Calculated properties

Crystal	Space group	System	Theory	Result
2H-WS₂	P6₃/mmc, no. 194	point defect Sn_{S}	DD-RSH-CAM	E(0/+1) - E_VBM 0.06 eV; E_CBM - E(0/+1) 1.56 eV; E(-1/0) - E_VBM 0.72 eV; E_CBM - E(-1/0) 0.90 eV; E(-2/-1) - E_VBM 1.22 eV; E_CBM - E(-2/-1) 0.40 eV
ZnSiAsP	I2₁2₁2₁, no. 24	point defect C_{P}	HSE	E(-1/0) - E_VBM 0.04 eV; E_CBM - E(-1/0) 1.78 eV